crystal & space group & system & functional & remark & result \\
\hline
Ag$_2$CuAu$_3$ & C2/m, #12 & +3% uniaxial strain along [010], other dimensions held & GGA-PBEsol & without LO-TO splitting & highest zone-center phonon frequency 167 cm-1 \\
Au$_4$Rb$_4$Se$_2$TeS & Imm2, #44 & at 4 GPa & GGA-PBEsol & - & calculated smallest direct gap 2.001 eV \\
MgY2F8 & C2/m & - & GGA-PBEsol & - & lowest optical phonon at the zone centre (negative if imaginary) 107.8 cm⁻¹ \\
CsKBrI & R3m & +1% uniaxial strain along [0001] & MS2 & - & energy relative to the unstrained cell 0.144 meV/atom; uniaxial stress, positive in tension 0.106 GPa \\
GaSc$_2$ & I4/mmm, #139 & - & r²SCAN & - & resistivity from phonons at 300 K (in the basal plane) 40.12 μΩ cm; resistivity from phonons at 300 K (along c) 73.50 μΩ cm; electron-phonon coupling constant λ 0.436; electrons' mean free path at 300 K 3.529 nm \\
TaNb4Mo & Cmmm & +2% uniaxial strain along [100] & PET-OMAD-S (machine-learned potential) & without LO-TO splitting & highest zone-center phonon frequency 220 cm-1 \\
NiPt$_2$Fe$_3$ & P4/mmm, #123 & - & optPBE-vdW & - & net magnetic moment 1.62 μB/atom \\
Pt$_4$Ti$_2$HfAs$_4$ & I$\bar{4}$2m, #121 & - & r²SCAN & - & hole mass (harmonic mean over directions) 0.444 m_e \\